First-principles data

r2SCAN+rVV10 run on one Sr atom on free-standing monolayer 1H-MoS2 with a vacancy of one Mo and three of its S neighbours (cut from the upper face), at the transition state for passing through finished: Δz from the sheet mid-plane (positive upward) = -0.46 Å, atoms-in-molecules (AIM) charge on Sr = 1.38 e, local magnetic moment on the Sr atom from Hirshfeld partitioning = 0.00 Bohr magnetons, M_tot = 0 Bohr magnetons, minimum Sr–S separation = 2.71 Å, minimum Sr–Mo separation = 3.20 Å
r2SCAN+rVV10 run on one tantalum atom on an unsupported 1T-phase TiS2 monolayer with one sulfur vacancy on the upper side, at the site of strongest binding (remark: the atom pulls one of the sheet's from its place) finished: Δz from the sheet mid-plane (positive upward) = 1.30 Å, atoms-in-molecules (AIM) charge on Ta = 1.70 e, local magnetic moment on the Ta atom from Hirshfeld partitioning = 0.09 Bohr magnetons, M_tot = 5 Bohr magnetons, minimum Ta–S separation = 2.27 Å, minimum Ta–Ti separation = 2.64 Å